Simulation summary

Crystal; Symmetry; Case; Theory; Remark; Result
gaseous ZnMe(OMe); -; name: methoxo(methyl)zinc; ωB97M-V without VV10//ωB97X-D3(BJ); -; permanent electric dipole moment 1.58 D
substitutional C at a site 4.2 Å below the Ru(0001) surface; -; optimized geometry has C off its nominal site; rev-vdW-DF2; -; "C height above the topmost atoms of the clean surface -5.04 angstrom; C off-centering distance 1.61 angstrom; nearest-neighbor C–Ru distance 1.98 angstrom; Bader charge on C -0.67 e; Δr_max (host atoms) 0.11 angstrom"
Si-site C at the coherently matched interface of TiSi2(001) (C54 structure) with SiO2(0001) (α-quartz, O termination); -; 0.59 nm² per solute atom, 1:1 coincidence of surface unit cells, 0.1° in-plane rotation, strain in SiO2 of -2.9% and -3.4%, a-axis shortest and c-axis longest; DFT (r2SCAN); "not checked against measurements; an idealized interface, with no sites tried inside the SiO2; the solute relaxes over 1 Å off that site"; lowest segregation energy, referenced to a substitutional site in bulk TiSi2 (negative values favour segregation) -2.96 eV
AlPt; No. 198; -; RPBE on rescaled r2SCAN geometries; not checked against measurements; area-normalised bulk conductance in the ballistic limit ([100] direction, 300 K) 0.232 ×10¹⁵ S/m²
tetragonal BaTiO3; P4mm; Sn on Ba's site; hybrid DFT (HSE06); "the perfect host is probably unstable at 0 K; a further charge may be stable"; "highest stable defect charge state 2 e; lowest thermodynamically stable charge state 0.00 e"
Si0.5Ge0.5(100)-(2×1), with one Cl on each dimer atom; -; reaction Cl* + SiH2Cl2 → H* + SiHCl3, 1.22 nm² cell; optB88-vdW//r2SCAN+rVV10; "r2SCAN+rVV10 missed its lab check on barriers; one random arrangement of the alloy"; "activation barrier from the adsorbed state 1.29 eV; ETS relative to the separated reactants 0.95 eV"
interstitial H2 in amorphous Ga-Zn-O (Ga:Zn = 1:1); -; mean of void-adjacent sites; HSE06 + transition-state theory with r2SCAN prefactors; "a learned potential made the glass; not checked against measurements"; "lg of the lowest-barrier H2 hop rate in s⁻¹ at 100 °C and charge 0 1.6; lg of the lowest-barrier H2 hop rate in s⁻¹ at 250 °C and charge 0 4.6; lg of the lowest-barrier H2 hop rate in s⁻¹ at 400 °C and charge 0 6.3"
clean (111) surface of rhodium; -; "C atom (in C2H5; bonded to 2 H and C, and to 2 Rh of the surface) of reacted ZnEt2 (split into C2H5Zn (on Rh) and C2H5 (on Rh)), adsorbed at an areal density of 1.01/nm²"; PBEsol ΔSCF on r2SCAN+rVV10 geometries; "its lab check passed, but had no case like this; other products may be lower"; C 1s core-level binding energy (CLBE, Fermi-level reference, aligned to one measured peak) 284.00 eV
amorphous In-Ga-Zn-O (In:Ga:Zn = 4:2:3); -; O atom (bonded to 2 In and 2 Zn at 1.98 to 2.23 Å), pristine, quenched model 5; HSE06 on r2SCAN geometries; "such values missed their lab check; a learned potential made the glass; the sign means little, as η is near 1"; ¹⁷O QCC (C_Q) -2.24 MHz
clean amorphous InGaZnO4; -; Al atom (bonded to 3 Cl, and to 2 O of the surface) of intact adsorbed AlCl3, adsorbed at an areal density of 0.86/nm²; PBEsol ΔSCF on r2SCAN+rVV10 geometries; "its lab check passed, but had no case like this; one small patch, and a learned potential made the glass; its calibration, in a metal, may not carry over"; Al 2p3/2 core-electron binding energy (CEBE) from the adsorbate-free substrate's vacuum level on a scale anchored to one measured line 80.41 eV
gas-phase dissociative ionization e⁻ + InMe2(SH) → InMe(SH)⁺ + CH3 + 2 e⁻; -; -; CCSD(T)//ωB97X-D3(BJ); not checked against measurements; 0 K thermochemical threshold energy 9.24 eV
Re at the Mo(110)/Si-terminated 3C-SiC(111) coincidence interface; -; 0.84 nm² of interface per solute atom, surface cell ratio 6:5, relative rotation 19.5°, residual SiC strain 2.3% / 0.2%; DFT (r2SCAN); "not checked against measurements; an idealized interface, with no sites tried inside the SiC"; fracture-surface segregation energy of a solute in Mo, from a bulk substitutional site to the Mo fracture surface, negative if bound -0.15 eV
CCHCHCCCH2CH2CO adsorbate on Ir(211); -; -; rev-vdW-DF2; this method missed its lab check; formation energy (gas-phase references: CH4, H2O, H2) 6.65 eV
Ru adatom on a free-standing 1T-PtSe2 monolayer containing a single top-layer Se vacancy; -; -; HSE06+rVV10 on r2SCAN+rVV10 geometries; "not checked against measurements; the top is a crossing of two electronic states"; "through-layer migration barrier for an atom landing on the upper face, relative to its landing site 3.01 eV; permeation barrier through the sheet from the lower side, relative to the adsorption site where the atom lands 0.15 eV"
hexagonal GaN; -; Ga vacancy, direction-averaged, q = -3, n_def = 1e20 cm⁻³, carrier-phonon scattering not included; HSE06 (partly with r2SCAN force constants) + T-matrix and Boltzmann transport; "the same calculation in r2SCAN missed its lab check on dopants that give free carriers; the defect's scattering is probably a little low; a lower structure may have been missed; this charge state may not be the stable one"; "lattice thermal conductivity reduction at 300 K 61 %; additional thermal resistivity at 300 K 6.6 m K/kW"
Si2Cl6 adsorbate on a hydroxylated α-Al2O3(0001) surface with a bridging OH coverage of 15.3 per nm²; -; coverage 0.73 × 10¹⁴ cm⁻², molecular state; HSE06-D3//r2SCAN+rVV10; "not checked against measurements; partly dissociated, with a bond stretched by over 18%; a bond of the surface opens"; binding energy to the surface (negative if bound) -1.19 eV